First-principles data

optB88-vdW run on Zn3CdO4 (Pm-3m) (remark: doubtful) finished: density of electronic states g(E) within roughly 0.4 eV on either side of the Fermi level = 0.026 states/eV per atom
r²SCAN run on tetragonal Ti2Nb2CN3 (I4/mmm) finished: density of electronic states g(E) within roughly 0.4 eV on either side of the Fermi level = 0.394 states/eV per atom
r²SCAN run on tetragonal GePb2 (I-4m2), neutral germanium-on-lead antisite defect (Ge_Pb) (next to 2 Ge and 2 Pb), 30-atom supercell finished: density of electronic states g(E) within roughly 0.4 eV on either side of the Fermi level = 0.237 states/eV per atom
GGA-PBEsol run on WMoCSi (P3m1), neutral C interstitial, 36-atom cell finished: density of electronic states g(E) within roughly 0.4 eV on either side of the Fermi level = 0.397 states/eV per atom
r²SCAN run on δ-TiH2, neutral nitrogen in an interstitial position (N_i), 48-atom supercell finished: density of electronic states g(E) within roughly 0.4 eV on either side of the Fermi level = 0.421 states/eV per atom
PBE+D3(BJ) run on trigonal TaWS2Se2 (P3m1) (remark: doubtful) finished: density of electronic states g(E) within roughly 0.4 eV on either side of the Fermi level = 0.346 states/eV per atom
GGA-PBE run on Al4N2SbP (Pm) finished: density of electronic states g(E) within roughly 0.4 eV on either side of the Fermi level = 0.128 states/eV per atom
GGA-PBEsol run on rhombohedral Hf3VN4 (R-3m), zirconium on the hafnium site (Zr_Hf) (site 1 of 2), doped with 8.33% zirconium (remark: doubtful: the cells may differ in a second way, such as a distortion that only some of them made, so their differences needn't come from the stated change) finished: density of electronic states g(E) within roughly 0.4 eV on either side of the Fermi level = 0.383 states/eV per atom